Calculated properties

With r²SCAN-D4//ωB97X-D3(BJ), we obtain for the gas-phase dissociative ionization e⁻ + Co(MeCp)(C4H6) → Co(C4H6) + MeCp⁺ + 2 e⁻ (ligand: butadiene) (remark: not checked against measurements; the double hybrid and the other functionals disagree; a ground state's spin is unsure) a reaction threshold energy from thermochemistry at 0 K of 12.03 eV.
Calculations on the gas-phase dissociative electron attachment e⁻ + YCl2(OSiMe3) → YCl2⁻ + OSiMe3 with B2GP-PLYP-D3(BJ)//ωB97X-D3(BJ) (remark: not checked against measurements) yield a reaction threshold energy from thermochemistry at 0 K of 4.34 eV.
With r²SCAN-D4//ωB97X-D3(BJ), we obtain for the gas-phase dissociative electron attachment e⁻ + Mg(NH2)(NHtBu) → Mg(NHtBu) + NH2⁻ (remark: not checked against measurements) a reaction threshold energy from thermochemistry at 0 K of 2.83 eV.
Calculations on the gas-phase dissociative ionization e⁻ + NbF5(thf) → NbF5 + THF⁺ + 2 e⁻ (thf: tetrahydrofuran) with PBE0-D3(BJ)//ωB97X-D3(BJ) (remark: not checked against measurements) yield a reaction threshold energy from thermochemistry at 0 K of 10.13 eV.
With ωB97M-V//ωB97X-D3(BJ), we obtain for the gas-phase dissociative ionization e⁻ + VCp(OH) → V(OH)⁺ + Cp + 2 e⁻ (remark: not checked against measurements; unsure, as CCSD(T) disagrees) a reaction threshold energy from thermochemistry at 0 K of 11.31 eV.
With r²SCAN-D4//ωB97X-D3(BJ), we obtain for the gas-phase dissociative electron attachment e⁻ + Zr(SiH3)(NMe2)3 → Zr(NMe2)3 + SiH3⁻ (remark: not checked against measurements) a reaction threshold energy from thermochemistry at 0 K of 1.42 eV.
Calculations on the gas-phase dissociative ionization e⁻ + ScCl2(OSiMe3) → ScCl(OSiMe3)⁺ (rearranged) + Cl + 2 e⁻ with B2GP-PLYP-D3(BJ)//ωB97X-D3(BJ) (remark: not checked against measurements) yield a reaction threshold energy from thermochemistry at 0 K of 11.34 eV.
Calculations on the gas-phase ion-pair formation e⁻ + TeCl(OtBu) → TeCl⁻ + OtBu⁺ (rearranged) + e⁻ with r²SCAN-D4//ωB97X-D3(BJ) (remark: not checked against measurements) yield a reaction threshold energy from thermochemistry at 0 K of 5.87 eV.
Calculations on the gas-phase dissociative electron attachment e⁻ + TaCl4(NiPr2) → TaCl4 + NiPr2⁻ with B2GP-PLYP-D3(BJ)//ωB97X-D3(BJ) (remark: not checked against measurements) yield a reaction threshold energy from thermochemistry at 0 K of 2.84 eV.
With CCSD(T)//ωB97X-D3(BJ), we obtain for the gas-phase dissociative ionization e⁻ + SeCl(NiPr2) → SeCl⁺ + NiPr2 + 2 e⁻ (remark: not checked against measurements) a reaction threshold energy from thermochemistry at 0 K of 11.72 eV.
With ωB97M-V//ωB97X-D3(BJ), we obtain for the gas-phase dissociative ionization e⁻ + TiPh(OMe)3 → Ti(OMe)3 + Ph⁺ + 2 e⁻ (remark: not checked against measurements) a reaction threshold energy from thermochemistry at 0 K of 10.85 eV.
Calculations on the gas-phase ion-pair formation e⁻ + 4-MeOC6H4NH2 → C7H7O⁺ (SMILES COc1cc[c]cc1) + NH2⁻ + e⁻ (parent molecule: 4-methoxyaniline) with CCSD(T)//ωB97X-D3(BJ) (remark: not checked against measurements; a ground state's spin is unsure) yield a reaction threshold energy from thermochemistry at 0 K of 11.86 eV.
Calculations on the gas-phase ion-pair formation e⁻ + CoCp(CO)(SMe2) → CoCp(CO)⁻ + Me2S⁺ + e⁻ with ωB97M-V//ωB97X-D3(BJ) (remark: not checked against measurements; the double hybrid and the other functionals disagree; a ground state's spin is unsure; spin-contaminated) yield a reaction threshold energy from thermochemistry at 0 K of 8.33 eV.
Calculations on the gas-phase ion-pair formation e⁻ + FeCpEt(CO)2 → FeEt(CO)2⁺ + Cp⁻ + e⁻ with B2GP-PLYP-D3(BJ)//ωB97X-D3(BJ) (remark: not checked against measurements; spin-contaminated) yield a reaction threshold energy from thermochemistry at 0 K of 9.34 eV.
With r²SCAN-D4//ωB97X-D3(BJ), we obtain for the gas-phase dissociative electron attachment e⁻ + P(NHMe)3 → P(NHMe)2 + NHMe⁻ (remark: not checked against measurements) a reaction threshold energy from thermochemistry at 0 K of 2.71 eV.
With ωB97M-V//ωB97X-D3(BJ), we obtain for the gas-phase dissociative electron attachment e⁻ + SbMe2(NEt2) → SbMe(NEt2) + CH3⁻ (remark: not checked against measurements) a reaction threshold energy from thermochemistry at 0 K of 2.39 eV.
Calculations on the gas-phase dissociative electron attachment e⁻ + GeF(hmds) → Ge(hmds) + F⁻ (hmds: bis(trimethylsilyl)amido) with r²SCAN-D4//ωB97X-D3(BJ) (remark: not checked against measurements) yield a reaction threshold energy from thermochemistry at 0 K of 2.25 eV.
Calculations on the gas-phase dissociative electron attachment e⁻ + Ni(OH)(dmamp) → Ni(dmamp)⁻ + OH (dmamp: 1-dimethylamino-2-methyl-2-propoxo) with r²SCAN-D4//ωB97X-D3(BJ) (remark: not checked against measurements; a ground state's spin is unsure) yield a reaction threshold energy from thermochemistry at 0 K of 3.85 eV.
Calculations on the gas-phase dissociative electron attachment e⁻ + Si(allyl)Cl3 → Si(allyl)Cl2⁻ + Cl with CCSD(T)//ωB97X-D3(BJ) (remark: not checked against measurements) yield a reaction threshold energy from thermochemistry at 0 K of 2.39 eV.
Calculations on the gas-phase ion-pair formation e⁻ + SiMe3(NMe2) → SiMe3⁻ + NMe2⁺ (rearranged) + e⁻ with r²SCAN-D4//ωB97X-D3(BJ) (remark: not checked against measurements) yield a reaction threshold energy from thermochemistry at 0 K of 9.00 eV.
With ωB97M-V//ωB97X-D3(BJ), we obtain for the gas-phase ion-pair formation e⁻ + AlCl(NMe2) → AlCl⁻ + NMe2⁺ (rearranged) + e⁻ (remark: not checked against measurements) a reaction threshold energy from thermochemistry at 0 K of 7.44 eV.
Calculations on the gas-phase dissociative ionization e⁻ + PH(NEtMe)2 → P(NEtMe)2 + H⁺ + 2 e⁻ with B2GP-PLYP-D3(BJ)//ωB97X-D3(BJ) (remark: not checked against measurements) yield a reaction threshold energy from thermochemistry at 0 K of 16.73 eV.
Calculations on the gas-phase dissociative electron attachment e⁻ + GeH(OMe)3 → Ge(OMe)3⁻ + H with CCSD(T)//ωB97X-D3(BJ) (remark: not checked against measurements) yield a reaction threshold energy from thermochemistry at 0 K of 1.00 eV.
With ωB97M-V//ωB97X-D3(BJ), we obtain for the gas-phase dissociative electron attachment e⁻ + PMe2(tBu) → PMe2 + tBu⁻ (remark: not checked against measurements) a reaction threshold energy from thermochemistry at 0 K of 2.96 eV.
With ωB97M-V//ωB97X-D3(BJ), we obtain for the gas-phase dissociative electron attachment e⁻ + Co(CO)2(NO)(PMe3) → Co(CO)(NO)(PMe3)⁻ + CO (remark: not checked against measurements; spin-contaminated) a reaction threshold energy from thermochemistry at 0 K of 0.55 eV.
With CCSD(T)//ωB97X-D3(BJ), we obtain for electron-impact dissociative attachment of ReOF4 gas forming ReOF3 and F⁻ (remark: not checked against measurements; some of this molecule's thresholds have a large triples correction) a reaction threshold energy from thermochemistry at 0 K of 1.34 eV.
With CCSD(T)//ωB97X-D3(BJ), we obtain for the gas-phase dissociative ionization e⁻ + LaEt2(OH) → LaEt(OH)⁺ (rearranged) + C2H5 + 2 e⁻ (remark: not checked against measurements) a reaction threshold energy from thermochemistry at 0 K of 7.33 eV.
With r²SCAN-D4//ωB97X-D3(BJ), we obtain for the gas-phase dissociative ionization e⁻ + Si(NMe2) → Si + NMe2⁺ (rearranged) + 2 e⁻ (remark: not checked against measurements) a reaction threshold energy from thermochemistry at 0 K of 9.79 eV.
Calculations on the gas-phase dissociative ionization e⁻ + SbCl3(NMe3) → SbCl2(NMe3)⁺ + Cl + 2 e⁻ with B2GP-PLYP-D3(BJ)//ωB97X-D3(BJ) (remark: not checked against measurements) yield a reaction threshold energy from thermochemistry at 0 K of 9.40 eV.
Calculations on the gas-phase ion-pair formation e⁻ + MoCl(NCMe)2 → Mo(NCMe)2⁺ (rearranged) + Cl⁻ + e⁻ (NCMe: acetonitrile) with B2GP-PLYP-D3(BJ)//ωB97X-D3(BJ) (remark: not checked against measurements) yield a reaction threshold energy from thermochemistry at 0 K of 6.60 eV.
Calculations on the gas-phase dissociative ionization e⁻ + AsCl2(hmds) → AsCl(hmds)⁺ + Cl + 2 e⁻ (hmds: bis(trimethylsilyl)amido) with PBE0-D3(BJ)//ωB97X-D3(BJ) (remark: not checked against measurements) yield a reaction threshold energy from thermochemistry at 0 K of 9.94 eV.
Calculations on the gas-phase dissociative ionization e⁻ + As(NEtMe)2(OH) → As(NEtMe)(OH) + NEtMe⁺ (rearranged) + 2 e⁻ with r²SCAN-D4//ωB97X-D3(BJ) (remark: not checked against measurements) yield a reaction threshold energy from thermochemistry at 0 K of 7.66 eV.